Relaxed structures from a DFT study of interstitial O near the interface of Hf0.5Zr0.5O2/SiO2 on Si(001)

They can include metastable forms and reference structures, such as a clean host or a free molecule. Learned potentials proposed many of the starting structures, and made any amorphous part.

A periodic cell (H4Hf17O131Si122Zr16), relaxed in r2SCAN:
290
Lattice="10.8885 0 0 0 10.8885 0 1.0861 -0.355 38.0228" pbc="T T T"
O 2.856 2.754 0.136
O 8.321 8.137 0.188
Si 9.469 9.288 0.248
Si 4.04 3.876 0.274
Si 1.601 1.75 0.411
Si 2.015 7.068 0.375
Si 4.111 9.41 0.399
Si 7.212 6.987 0.486
Si 7.521 1.818 0.561
Si 9.194 3.6 0.588
Si 0.25 8.17 1.529
Si 2.839 0.074 1.601
Si 5.683 2.805 1.637
Si 8.498 0.043 1.704
Si 3.043 5.485 1.713
Si 5.642 8.219 1.724
Si 0.111 2.789 1.841
Si 8.324 5.406 1.784
Si 4.28 1.404 2.962
Si 9.794 6.821 2.986
Si 1.537 9.556 2.982
Si 7.041 9.599 3.029
Si 6.934 4.129 3.139
Si 1.57 4.184 3.057
Si 4.352 6.833 3.114
Si 9.792 1.322 3.182
Si 5.638 0.055 4.368
Si 8.354 2.734 4.422
Si 2.936 2.766 4.362
Si 0.225 5.518 4.428
Si 2.918 8.217 4.37
Si 8.41 8.195 4.353
Si 0.266 -0.025 4.476
Si 5.654 5.495 4.513
Si 4.288 9.573 5.745
Si 1.611 1.401 5.771
Si 6.986 1.396 5.767
Si 4.26 4.114 5.782
Si 9.737 4.12 5.754
Si 1.575 6.878 5.77
Si 7.06 6.866 5.783
Si 9.741 9.53 5.778
Si 2.955 0.048 7.144
Si 8.369 0.032 7.096
Si 0.213 2.754 7.112
Si 5.64 2.764 7.123
Si 2.92 5.503 7.117
Si 8.399 5.485 7.136
Si 5.663 8.219 7.118
Si 0.21 8.196 7.152
Si 4.311 1.415 8.505
Si 9.722 1.389 8.468
Si 1.56 4.147 8.459
Si 7.012 4.121 8.473
Si 4.296 6.844 8.482
Si 9.739 6.846 8.515
Si 1.573 9.568 8.491
Si 7.028 9.58 8.474
Si 5.691 0.05 9.839
Si 11.06 0.012 9.839
Si 8.355 2.749 9.837
Si 2.932 2.81 9.813
Si 5.667 5.486 9.842
Si 11.102 5.48 9.849
Si 2.949 8.216 9.855
Si 8.37 8.229 9.859
Si 1.545 1.426 11.092
Si 7.032 1.38 11.245
Si 4.304 4.144 11.214
Si 9.713 4.12 11.172
Si 1.56 6.864 11.2
Si 6.992 6.878 11.204
Si 4.356 9.573 11.19
Si 9.699 9.576 11.276
Si 2.957 0.113 12.408
Si 11.043 2.702 12.483
Si 8.376 5.523 12.528
Si 5.621 2.713 12.581
Si 2.978 5.555 12.56
Si 11.072 8.18 12.604
Si 8.35 0.054 12.707
Si 5.694 8.225 12.651
Si 1.581 4.092 13.69
Si 1.636 9.633 13.736
Si 6.991 4.139 13.813
Si 4.27 1.332 13.945
Si 9.709 1.461 14.003
Si 9.719 6.809 14.001
Si 4.205 6.986 13.985
Si 7.026 9.565 14.14
Si 2.634 2.563 15.082
Si 11.052 5.222 15.105
Si 0.514 0.261 15.192
Si 3.273 8.801 15.239
Si 5.104 10.428 15.251
Si 8.212 7.929 15.48
O 1.574 1.427 15.604
Si 8.569 3.498 15.553
O 10.142 3.971 15.7
Si 6.538 5.455 15.737
O 6.832 7.054 15.66
H 0.956 5.907 16.155
O 3.054 3.352 16.437
O 7.905 4.824 16.387
O 8.15 2.286 16.576
O 11.195 10.289 16.575
H 5.369 -0.018 16.65
O 2.462 8.661 16.68
O 5.311 5.25 16.782
O 8.87 8.069 16.989
Si 1.27 9.384 17.543
Si 2.58 3.39 17.986
O 10.081 5.921 18.022
Si 7.863 2.681 18.13
O 1.058 3.966 18.107
Si 9.782 7.499 18.221
O 11.2 8.281 18.226
O 6.379 3.341 18.258
Si 5.325 4.567 18.25
O 2.678 1.903 18.593
O 9.223 3.476 18.609
O 3.788 4.245 18.678
Si 10.506 4.498 18.688
O 1.987 10.263 18.693
O 7.647 1.338 18.967
O 5.949 5.565 19.365
Si 2.079 0.754 19.542
O 9.023 7.725 19.666
O 11.452 1.232 19.912
O 6.695 10.017 20.026
Si 7.584 0.473 20.31
O 10.772 4.765 20.256
O 9.16 0.154 20.598
O 2.947 0.574 20.888
Si 6.408 5.168 20.872
Si 10.43 0.98 21.116
O 7.859 4.527 21.137
Si 9.235 7.978 21.261
Hf 6.029 8.758 21.362
O 5.32 4.117 21.499
O 6.397 6.64 21.573
O 10.428 8.927 21.603
O 7.077 1.201 21.654
O 3.302 5.72 21.733
O 10.076 2.374 21.939
Zr 9.766 4.442 21.862
O 4.172 8.202 21.951
O 9.375 6.577 22.124
O 7.899 8.56 22.09
O 2.873 3.114 22.211
O 1.58 7.633 22.221
Si 3.925 4.322 22.257
O 11.133 0.262 22.392
Si 3.053 7.142 22.442
O 5.443 10.241 22.616
Hf 3.161 1.013 22.806
O 11.342 4.772 23.203
Zr 0.725 9.191 23.174
O 2.621 9.937 23.323
Zr 7.63 6.616 23.399
Hf 6.611 0.835 23.557
O 4.913 1.905 23.604
O 1.639 1.791 23.817
O 3.88 4.542 23.919
O 6.497 4.983 23.878
Hf 10.475 1.519 24.002
O 8.447 1.937 24.037
O 8.898 4.848 23.994
O 3.378 7.157 24.114
O 5.911 7.589 24.116
Hf 1.881 3.8 24.242
Zr 4.471 9.174 24.184
O 11.516 7.8 24.75
Zr 10.47 5.993 24.812
O 10.651 10.599 24.804
O 8.773 7.441 24.862
O 6.283 10.134 24.928
Hf 5.069 5.899 25.046
O 3.743 0.295 25.13
Zr 7.551 3.584 25.081
O 11.014 3.051 25.32
O 1.431 5.441 25.541
O 6.605 1.658 25.575
Zr 4.563 2.185 25.776
O 2.727 2.991 25.987
O 5.62 4 25.999
Hf 2.188 7.288 26.09
O 3.741 8.735 26.106
O 6.74 6.25 26.377
O 3.806 6.011 26.588
O 8.652 9.721 26.6
O 9.815 5.962 26.689
Zr 6.854 10.615 26.812
O 1.481 0.757 26.932
Hf 8.332 7.559 26.86
O 1.297 9.094 26.947
Hf 10.556 10.41 26.856
O 8.027 3.719 26.986
Zr 3.052 10.448 26.98
O 9.954 1.439 27.123
Hf 0.949 2.695 27.227
O 4.74 0.867 27.413
O 6.538 8.771 27.631
Zr 6.521 4.9 27.959
O 1.919 6.844 28.126
O 9.984 7.896 28.124
O 7.308 1.11 28.25
O 10.414 3.893 28.284
O 2.256 3.735 28.415
Hf 8.903 2.476 28.471
O 4.918 3.638 28.517
Zr 3.384 5.438 28.58
O 8.046 6.151 28.627
Hf 9.977 5.831 28.844
O 5.238 6.379 28.939
O 10.627 10.308 28.948
O 2.794 9.676 28.97
Zr 0.847 8.486 29.071
Zr 5.627 1.854 29.273
O 0.923 1.835 29.44
O 7.313 3.438 29.483
Hf 5.795 8.307 29.469
O 5.431 10.444 29.728
O 3.745 1.471 29.969
O 11.092 6.9 30.22
Hf 2.363 2.924 30.297
O 9.267 1.851 30.369
O 2.926 5.062 30.474
O 7.403 8.181 30.463
Hf 3.631 10.335 30.607
Zr 10.898 0.46 30.683
O 9.555 4.656 30.814
O 4.436 8.445 30.984
O 0.92 9.337 30.993
O 5.847 2.493 31.334
Zr 7.927 3.227 31.497
O 1.987 0.84 31.693
O 1.049 3.656 31.735
Si 10.582 4.486 32.039
Si 7.724 8.391 32.03
O 3.495 3.329 32.176
O 7.085 4.941 32.156
Hf 11.176 7.837 32.235
O 2.407 7.19 32.348
O 9.184 7.831 32.302
O 9.89 0.094 32.406
O 7.476 9.941 32.397
Si 4.841 2.574 32.612
Zr 2.521 5.152 32.57
O 7.797 1.689 32.738
O 11.23 5.789 32.726
O 3.23 9.816 32.786
O 6.514 7.588 32.858
Si 8.409 0.23 33.03
O 4.294 1.087 33.003
Hf 4.073 7.934 33.041
Si 2.775 0.455 33.085
O 9.76 3.58 33.148
O 4.744 5.931 33.057
Si 6.391 5.935 33.189
O 5.453 3.312 33.934
O 11.217 8.711 34.016
O 1.946 0.764 34.403
O 2.439 5.205 34.534
O 7.207 5.824 34.597
O 8.244 0.05 34.651
Si 9.989 3.43 34.806
O 3.424 7.624 34.906
O 11.515 2.873 35.14
O 8.795 2.502 35.339
O 9.274 7.464 35.327
O 3.491 2.545 35.411
O 9.652 4.905 35.366
Si 10.767 8.145 35.447
Si 1.964 1.951 35.519
Si 5.117 2.806 35.462
Si 2.452 6.471 35.541
O 6.199 1.578 35.626
Si 8.505 6.056 35.557
Si 7.81 1.242 35.651
O 11.834 6.995 35.841
O 5.443 3.83 36.691
O 10.811 9.247 36.673
O 1.871 1.276 36.99
O 2.887 5.903 37.002
O 7.883 6.001 37.058
O 8.164 0.79 37.152
H 5.841 9.624 37.207
H 10.771 3.666 37.283
O 4.111 7.92 37.955

A periodic cell (H4Hf17O131Si122Zr16, charge -2), relaxed in r2SCAN:
290
Lattice="10.8885 0 0 0 10.8885 0 1.0861 -0.355 38.0228" pbc="T T T"
O 2.904 2.741 0.168
O 8.368 8.128 0.213
Si 9.508 9.288 0.244
Si 4.075 3.877 0.287
Si 1.638 1.745 0.428
Si 2.054 7.062 0.363
Si 4.163 9.397 0.403
Si 7.252 6.985 0.503
Si 7.56 1.818 0.56
Si 9.243 3.597 0.596
Si 0.301 8.175 1.523
Si 2.891 0.065 1.602
Si 5.733 2.812 1.646
Si 8.547 0.044 1.703
Si 3.084 5.487 1.718
Si 5.692 8.218 1.743
Si 8.375 5.403 1.791
Si 0.158 2.788 1.859
Si 4.339 1.396 2.961
Si 9.855 6.817 2.982
Si 1.596 9.547 2.986
Si 7.102 9.596 3.037
Si 1.626 4.179 3.068
Si 4.405 6.823 3.123
Si 9.846 1.312 3.189
Si 6.994 4.125 3.151
Si 5.701 0.052 4.372
Si 8.417 2.73 4.431
Si 3.001 2.758 4.364
Si 0.285 5.517 4.43
Si 2.98 8.212 4.377
Si 8.477 8.189 4.355
Si 0.33 -0.031 4.481
Si 5.718 5.49 4.526
Si 4.36 9.565 5.749
Si 1.684 1.391 5.776
Si 7.055 1.387 5.77
Si 4.329 4.098 5.791
Si 9.809 4.114 5.76
Si 1.643 6.867 5.773
Si 7.136 6.859 5.792
Si 9.812 9.517 5.783
Si 3.033 0.04 7.149
Si 8.443 0.025 7.094
Si 0.294 2.753 7.114
Si 5.717 2.751 7.131
Si 2.991 5.495 7.119
Si 5.743 8.217 7.121
Si 8.476 5.474 7.15
Si 0.286 8.182 7.154
Si 4.399 1.397 8.518
Si 9.804 1.383 8.457
Si 1.647 4.135 8.473
Si 7.088 4.103 8.483
Si 4.38 6.831 8.474
Si 9.83 6.828 8.528
Si 1.658 9.548 8.489
Si 7.111 9.579 8.481
Si 11.15 0.007 9.812
Si 8.439 2.726 9.836
Si 3.042 2.811 9.821
Si 5.742 5.474 9.839
Si 3.044 8.2 9.847
Si 8.458 8.22 9.849
Si 5.78 0.04 9.865
Si 0.304 5.461 9.872
Si 1.658 1.402 11.06
Si 4.414 4.131 11.248
Si 9.784 4.096 11.179
Si 1.686 6.834 11.207
Si 7.079 6.866 11.183
Si 4.446 9.545 11.204
Si 9.801 9.569 11.248
Si 7.122 1.376 11.274
Si 3.063 0.11 12.396
Si 11.158 2.663 12.43
Si 8.439 5.515 12.506
Si 11.212 8.203 12.55
Si 5.776 2.762 12.629
Si 3.082 5.539 12.598
Si 5.778 8.187 12.645
Si 8.434 -0.012 12.689
Si 1.656 4.048 13.682
Si 1.767 9.62 13.737
Si 4.393 1.335 13.915
Si 9.871 1.353 13.939
Si 7.119 4.195 13.937
Si 9.836 6.837 13.884
Si 4.363 6.915 14.087
Si 7.116 9.497 14.148
Si 11.083 5.229 15.018
Si 2.724 2.513 15.059
Si 8.809 3.071 15.116
Si 0.635 0.175 15.166
Si 3.405 8.813 15.211
Si 5.221 10.434 15.226
Si 5.956 5.73 15.359
Si 8.348 7.838 15.436
O 1.663 1.378 15.559
O 9.993 4.124 15.569
O 7.149 6.779 15.741
H 1.013 5.872 16.07
O 8.061 2.437 16.34
O 3.133 3.281 16.417
H 5.482 -0.02 16.624
O 11.314 10.235 16.563
O 2.661 8.738 16.689
O 5.296 5.302 16.77
O 9.072 8.056 16.887
Si 1.398 9.346 17.542
O 6.27 3.123 17.784
O 10.143 5.791 17.784
O 7.95 0.758 18.031
Si 7.807 2.457 18.019
Si 2.615 3.319 17.963
O 1.086 3.881 18.015
Si 5.378 4.399 18.133
Si 9.966 7.368 18.078
O 11.404 8.114 18.09
O 9.232 3.354 18.306
Si 10.472 4.357 18.514
O 2.667 1.836 18.584
O 3.827 4.176 18.633
O 1.973 10.22 18.769
O 6.126 5.224 19.312
O 9.257 7.503 19.524
Si 2.041 0.742 19.59
Si 7.688 0.661 19.629
O 7.447 2.253 19.783
O 11.408 1.228 19.912
O 6.514 10.471 19.988
O 10.636 4.666 20.094
O 9.041 0.254 20.439
Si 6.291 5.06 20.909
O 2.869 0.631 20.96
Si 10.312 0.99 21.062
Si 9.325 7.833 21.109
O 7.796 4.723 21.436
O 5.221 3.964 21.5
O 10.374 8.941 21.456
O 7.803 8.154 21.59
Hf 6.231 9.423 21.581
O 3.353 5.826 21.709
O 6.019 6.445 21.666
Zr 9.778 4.437 21.805
O 9.979 2.381 21.904
O 1.734 7.832 22.034
O 4.34 8.43 22.079
O 9.563 6.572 22.165
O 2.818 3.195 22.291
Si 3.889 4.401 22.293
O 10.93 0.247 22.366
Si 3.19 7.3 22.362
O 7.48 10.487 22.639
O 4.99 -0.158 22.769
Hf 3.203 1.072 22.875
Zr 7.512 6.511 23.113
Zr 0.677 9.204 23.054
O 11.3 4.761 23.154
O 2.482 10.04 23.41
O 1.527 1.813 23.784
O 4.917 2.131 23.845
Hf 6.55 0.799 23.857
O 3.797 4.677 23.94
O 6.424 4.986 23.943
Hf 10.383 1.542 23.954
O 8.311 2.03 24.026
O 8.845 4.805 23.959
O 3.33 7.256 24.072
O 5.912 7.634 24.123
Hf 1.83 3.814 24.23
Zr 4.359 9.239 24.191
O 11.444 7.835 24.622
Zr 10.352 6.039 24.69
O 8.634 7.394 24.748
O 10.552 -0.22 24.822
Hf 5.044 6.008 25.04
Zr 7.501 3.636 25.088
O 6.067 10.145 25.101
O 3.623 0.417 25.197
O 10.927 3.069 25.316
O 1.317 5.492 25.488
O 6.608 1.644 25.804
Zr 4.519 2.28 25.894
O 2.644 3.036 25.999
Hf 2.072 7.323 26.018
O 5.571 4.072 26.07
O 3.615 8.776 26.091
O 6.641 6.301 26.435
O 9.727 6.017 26.617
O 3.704 6.076 26.564
O 8.535 9.757 26.584
Hf 8.245 7.576 26.732
Hf 10.442 10.445 26.828
O 1.18 9.125 26.913
O 1.372 0.794 26.981
O 7.962 3.757 27.03
Zr 2.956 10.497 26.955
Zr 6.736 10.635 26.968
O 9.857 1.476 27.16
Hf 0.85 2.732 27.186
O 4.673 0.848 27.498
O 6.467 8.749 27.684
Zr 6.441 4.912 27.969
O 1.777 6.851 28.085
O 9.899 7.942 28.07
O 10.349 3.934 28.286
O 7.267 1.087 28.412
O 2.174 3.761 28.412
Hf 8.829 2.527 28.492
O 4.832 3.593 28.516
Zr 3.261 5.484 28.521
O 7.981 6.154 28.632
Hf 9.905 5.894 28.764
O 5.128 6.365 28.956
Zr 11.64 8.528 29.031
O 2.704 9.667 28.951
O 10.538 10.34 28.967
Zr 5.554 1.861 29.318
O 0.869 1.865 29.49
O 7.227 3.463 29.526
Hf 5.735 8.273 29.491
O 5.341 10.397 29.752
O 3.68 1.459 30.036
O 10.982 6.959 30.208
Hf 2.324 2.954 30.284
O 9.219 1.897 30.407
O 2.857 5.103 30.46
O 7.339 8.17 30.508
Hf 3.527 10.303 30.595
Zr 10.84 0.49 30.683
O 9.495 4.659 30.844
O 4.352 8.419 31.003
O 0.904 9.361 30.986
O 5.805 2.491 31.379
Zr 7.882 3.248 31.504
O 1.926 0.844 31.743
O 1.019 3.678 31.742
Si 10.542 4.496 32.041
Si 7.673 8.422 32.059
O 3.466 3.37 32.18
O 7.055 4.968 32.196
Hf 11.127 7.86 32.2
O 9.845 0.099 32.422
O 2.354 7.217 32.373
O 9.137 7.884 32.35
O 7.415 9.976 32.414
Zr 2.471 5.181 32.541
Si 4.793 2.601 32.641
O 11.186 5.813 32.712
O 7.771 1.724 32.788
O 3.218 9.839 32.818
O 6.473 7.622 32.913
Si 8.368 0.255 33.04
Hf 4.035 7.952 33.043
Si 2.738 0.471 33.11
O 4.239 1.139 33.087
O 4.713 5.954 33.082
O 9.761 3.589 33.184
Si 6.358 5.963 33.219
O 5.42 3.342 33.961
O 11.21 8.702 34.017
O 1.925 0.766 34.45
O 2.401 5.211 34.528
O 7.182 5.847 34.632
O 8.22 0.058 34.67
Si 9.983 3.442 34.826
O 3.394 7.638 34.928
O 11.505 2.881 35.191
O 8.796 2.512 35.381
O 9.639 4.913 35.399
O 9.263 7.475 35.356
Si 10.765 8.145 35.444
Si 1.956 1.959 35.548
O 3.477 2.568 35.467
Si 5.104 2.824 35.478
Si 2.432 6.47 35.535
Si 8.493 6.067 35.571
Si 7.801 1.255 35.663
O 6.191 1.601 35.657
O 11.817 6.992 35.875
O 5.45 3.847 36.71
O 10.82 9.255 36.674
O 1.883 1.28 37.027
O 2.893 5.902 37
O 7.888 6.011 37.086
O 8.162 0.792 37.167
H 5.9 9.609 37.216
H 10.833 3.679 37.303
O 4.173 7.899 37.957

A periodic cell (H4Hf17O131Si122Zr16, charge +1, net moment 1 μB), relaxed in r2SCAN:
290
Lattice="10.8885 0 0 0 10.8885 0 1.0861 -0.355 38.0228" pbc="T T T"
O 2.853 2.764 0.162
O 8.322 8.143 0.211
Si 9.47 9.293 0.236
Si 4.039 3.882 0.263
Si 1.597 1.755 0.404
Si 2.016 7.068 0.36
Si 4.112 9.417 0.387
Si 7.524 1.823 0.547
Si 7.213 6.988 0.477
Si 9.198 3.608 0.578
Si 0.252 8.174 1.533
Si 2.841 0.079 1.602
Si 5.686 2.809 1.639
Si 8.498 0.05 1.704
Si 3.043 5.49 1.717
Si 5.642 8.226 1.721
Si 0.106 2.795 1.845
Si 8.327 5.408 1.786
Si 4.281 1.41 2.957
Si 9.795 6.825 2.98
Si 1.536 9.563 2.979
Si 7.042 9.603 3.021
Si 6.935 4.135 3.138
Si 1.57 4.188 3.052
Si 4.351 6.842 3.109
Si 9.789 1.328 3.182
Si 5.639 0.061 4.37
Si 8.351 2.741 4.431
Si 2.938 2.77 4.366
Si 0.223 5.521 4.431
Si 2.918 8.225 4.375
Si 8.411 8.201 4.356
Si 0.265 -0.019 4.481
Si 5.653 5.502 4.514
Si 4.29 9.58 5.744
Si 1.611 1.406 5.772
Si 6.984 1.398 5.769
Si 4.26 4.121 5.781
Si 9.738 4.125 5.756
Si 1.574 6.883 5.769
Si 7.059 6.872 5.781
Si 9.74 9.534 5.779
Si 8.366 0.035 7.104
Si 2.955 0.054 7.149
Si 0.215 2.76 7.119
Si 5.639 2.771 7.13
Si 2.92 5.51 7.122
Si 8.397 5.49 7.142
Si 5.662 8.224 7.124
Si 0.209 8.2 7.157
Si 4.311 1.418 8.509
Si 9.721 1.395 8.469
Si 7.01 4.127 8.477
Si 1.563 4.154 8.463
Si 4.295 6.85 8.485
Si 9.738 6.851 8.519
Si 1.576 9.57 8.493
Si 7.025 9.582 8.48
Si 11.057 0.016 9.84
Si 5.689 0.058 9.848
Si 2.935 2.82 9.824
Si 8.355 2.753 9.841
Si 5.667 5.491 9.848
Si 11.101 5.484 9.854
Si 2.949 8.223 9.861
Si 8.366 8.228 9.868
Si 1.551 1.423 11.089
Si 7.032 1.386 11.248
Si 4.317 4.144 11.225
Si 9.711 4.124 11.173
Si 1.562 6.867 11.204
Si 6.992 6.874 11.214
Si 4.36 9.573 11.198
Si 9.703 9.574 11.274
Si 2.958 0.122 12.414
Si 11.046 2.706 12.485
Si 8.381 5.521 12.54
Si 5.634 2.717 12.599
Si 2.974 5.551 12.559
Si 11.072 8.184 12.61
Si 8.34 0.044 12.704
Si 5.702 8.235 12.653
Si 1.581 4.091 13.693
Si 1.632 9.644 13.735
Si 7.008 4.137 13.836
Si 4.272 1.339 13.95
Si 9.739 1.417 13.974
Si 9.717 6.816 14.006
Si 4.164 7.03 13.969
Si 7.022 9.57 14.152
Si 2.634 2.567 15.093
Si 11.052 5.225 15.109
Si 0.518 0.258 15.208
Si 3.259 8.829 15.255
Si 5.102 10.441 15.265
Si 8.201 7.928 15.489
O 1.577 1.426 15.602
Si 8.551 3.549 15.589
O 6.804 7.067 15.629
O 10.136 3.96 15.669
Si 6.534 5.466 15.753
H 0.959 5.889 16.167
O 3.052 3.356 16.441
O 7.916 4.877 16.407
O 8.149 2.306 16.566
O 11.188 10.285 16.578
H 5.377 -0.008 16.661
O 2.451 8.665 16.685
O 5.302 5.258 16.782
O 8.853 8.046 16.993
Si 1.259 9.382 17.56
Si 2.577 3.384 17.997
O 10.083 5.908 18.018
Si 7.86 2.672 18.137
O 1.054 3.958 18.103
O 6.379 3.344 18.232
Si 9.772 7.483 18.231
O 11.186 8.272 18.22
Si 5.323 4.567 18.256
O 2.681 1.893 18.586
O 9.223 3.467 18.6
O 3.786 4.244 18.679
Si 10.507 4.49 18.703
O 1.977 10.262 18.7
O 7.626 1.325 18.953
O 5.954 5.563 19.361
Si 2.08 0.755 19.554
O 9.013 7.712 19.667
O 0.569 1.241 19.916
O 6.696 10.004 20.018
Si 7.583 0.46 20.305
O 10.773 4.759 20.262
O 9.166 0.156 20.566
O 2.954 0.569 20.89
Si 6.412 5.169 20.874
Si 10.426 0.98 21.113
O 7.862 4.52 21.123
Si 9.233 7.975 21.264
Hf 6.027 8.757 21.369
O 5.322 4.116 21.493
O 7.086 1.188 21.65
O 6.403 6.641 21.57
O 10.432 8.922 21.585
O 3.303 5.715 21.729
O 10.069 2.372 21.934
Zr 9.761 4.437 21.875
O 4.17 8.197 21.943
O 9.371 6.575 22.124
O 7.902 8.564 22.093
O 2.878 3.108 22.207
O 1.579 7.628 22.215
Si 3.928 4.318 22.255
O 11.119 0.256 22.388
Si 3.052 7.138 22.438
O 5.435 10.245 22.614
Hf 3.168 1.01 22.814
O 11.343 4.77 23.2
Zr 0.723 9.185 23.168
O 2.617 9.932 23.318
Zr 7.63 6.62 23.406
Hf 6.613 0.832 23.559
O 4.92 1.908 23.604
O 1.637 1.787 23.809
O 3.881 4.54 23.917
O 6.498 4.984 23.873
Hf 10.473 1.514 24.003
O 8.447 1.937 24.033
O 8.899 4.846 23.99
O 3.378 7.155 24.11
O 5.91 7.59 24.111
Hf 1.882 3.796 24.239
Zr 4.466 9.173 24.183
O 11.517 7.795 24.744
Zr 10.472 5.989 24.814
O 10.651 10.595 24.802
O 8.777 7.441 24.863
O 6.282 10.132 24.925
Hf 5.068 5.897 25.043
O 3.741 0.296 25.119
Zr 7.549 3.582 25.08
O 11.015 3.05 25.316
O 1.433 5.437 25.539
O 6.607 1.655 25.575
Zr 4.565 2.186 25.776
O 2.727 2.987 25.983
O 5.62 3.999 25.995
Hf 2.187 7.286 26.086
O 3.74 8.734 26.102
O 6.742 6.247 26.372
O 3.807 6.011 26.586
O 8.651 9.719 26.599
O 9.815 5.958 26.689
Zr 6.852 10.611 26.811
O 1.48 0.756 26.93
Hf 8.331 7.558 26.86
O 1.295 9.091 26.943
Hf 10.555 10.408 26.853
O 8.026 3.716 26.985
Zr 3.05 10.447 26.975
O 9.953 1.437 27.119
Hf 0.947 2.694 27.222
O 4.739 0.863 27.408
O 6.539 8.765 27.63
Zr 6.52 4.899 27.956
O 1.916 6.84 28.123
O 9.984 7.893 28.123
O 7.307 1.105 28.249
O 10.413 3.889 28.284
O 2.256 3.732 28.413
Hf 8.901 2.473 28.468
O 4.918 3.631 28.512
Zr 3.382 5.436 28.574
O 8.045 6.148 28.626
Hf 9.976 5.828 28.842
O 5.236 6.374 28.938
O 10.626 10.305 28.947
O 2.794 9.671 28.963
Zr 0.847 8.483 29.065
Zr 5.626 1.851 29.269
O 0.922 1.833 29.442
O 7.311 3.434 29.482
Hf 5.796 8.303 29.466
O 5.428 10.436 29.723
O 3.746 1.466 29.971
O 11.091 6.899 30.221
Hf 2.364 2.92 30.294
O 9.264 1.847 30.369
O 2.924 5.062 30.472
O 7.405 8.181 30.463
Hf 3.627 10.329 30.6
Zr 10.897 0.458 30.679
O 9.555 4.652 30.816
O 4.435 8.44 30.984
O 0.927 9.335 30.99
O 5.851 2.485 31.334
Zr 7.928 3.222 31.491
O 1.989 0.839 31.696
O 1.052 3.655 31.736
Si 10.585 4.484 32.038
Si 7.725 8.392 32.029
O 3.498 3.329 32.174
O 7.089 4.936 32.159
Hf 11.176 7.834 32.223
O 9.185 7.835 32.309
O 9.893 0.091 32.407
O 2.408 7.19 32.35
O 7.474 9.942 32.399
Si 4.843 2.572 32.608
Zr 2.523 5.152 32.56
O 11.231 5.788 32.727
O 7.802 1.692 32.751
O 3.236 9.816 32.788
O 6.515 7.587 32.858
Si 8.411 0.23 33.027
O 4.295 1.092 33.019
Hf 4.077 7.934 33.032
Si 2.779 0.454 33.084
O 4.746 5.93 33.057
O 9.766 3.578 33.152
Si 6.393 5.935 33.184
O 5.454 3.313 33.932
O 11.227 8.705 34.014
O 1.949 0.763 34.405
O 2.437 5.199 34.533
O 7.208 5.825 34.598
O 8.25 0.047 34.653
Si 9.992 3.43 34.803
O 3.429 7.623 34.909
O 11.517 2.874 35.153
O 9.28 7.463 35.338
O 3.494 2.545 35.429
O 8.804 2.502 35.353
O 9.655 4.903 35.374
Si 10.775 8.14 35.439
Si 1.966 1.952 35.513
Si 5.12 2.805 35.453
Si 8.508 6.055 35.548
Si 2.456 6.468 35.529
Si 7.813 1.243 35.643
O 6.203 1.582 35.634
O 11.842 6.997 35.857
O 5.443 3.83 36.691
O 10.813 9.247 36.671
O 1.87 1.279 36.993
O 2.893 5.899 36.999
O 7.887 6.002 37.057
O 8.16 0.788 37.152
H 5.837 9.629 37.195
H 10.791 3.687 37.285
O 4.111 7.924 37.963
